DFT results

Calculations on Al2As4BGa (R3m, rhombohedral) with r2SCAN meta-GGA yield an E_f of -0.30 eV/atom.
Calculations on Ga4MgO8Zn (R3m, rhombohedral) with SCAN+rVV10 (remark: doubtful: it includes the strain energy of another functional's geometry) yield an E_f of -2.25 eV/atom.
Calculations on Mo3Ta4 (P6/mmm, hexagonal) with HSE06 hybrid DFT yield an E_f of -0.04 eV/atom.
With DFT (PBEsol), we obtain for FePt4Rh (Amm2, orthorhombic) an E_f of -0.06 eV/atom.
Calculations on Hg2MgTe5Zn2 (Imm2, orthorhombic) with r2SCAN meta-GGA yield an E_f of -0.50 eV/atom.
With SevenNet-0 (machine-learned potential), we obtain for Ba2CuAuO4 (P4/mmm) an E_f of -1.61 eV/atom.
Calculations on AuLaS3 (P21/m, monoclinic) with optB88-vdW yield an E_f of -1.30 eV/atom.
With DFT (PBEsol), we obtain for BiLi12Sb3 (Pm-3m, cubic) an E_f of -0.63 eV/atom.